When PbZnP₂ in #122 is calculated with DFT-LDA (remark: doubtful: it includes the strain energy of another functional's geometry), the formation energy from the elements is 0.01 eV per atom.